Calculated properties

1. B2 CoSi: DFT-r2SCAN (remark: doubtful: it includes the strain energy of another functional's geometry) ΔE (vs. P213 phase) 152.9 meV/atom
2. FeSi (P6_3/mmc), relaxed from the NiAs structure type: CHGNet 0.3.0 (machine-learned potential) ΔE (vs. P213 phase) 81.68 meV/atom
3. RuSi (P6_3/mmc), initially wurtzite: SCAN ΔE (vs. P213 phase) 691.5 meV/atom
4. alpha-quartz SiO2 (P3221): BKS (force field) ΔE (vs. P213 phase) -65.03 meV/atom